Simulation summary

According to PET-OMat-S (machine-learned potential), the Ni-Cu compound NiCu₈ [I4/mmm] has a polycrystalline shear modulus in the Voigt-Reuss-Hill approximation of 54.38 GPa, a modulus of elasticity (Hill average) of 145.6 GPa, a single-crystal elastic constant C11 of 243.9 GPa, a single-crystal elastic constant C12 of 77.05 GPa, a single-crystal elastic constant C13 of 131.5 GPa and a single-crystal elastic constant C33 of 188.8 GPa.
According to r²SCAN, the (101) surface of Fe-Co-Pd compound Fe₅Co₃Pd₂ [P4/mmm] (5.4 Å thick film) has a mean density of states in a window of roughly ±0.2 eV centred on EF of 0.531 states/eV per atom and a DOS spin polarization near EF of -50.10 %.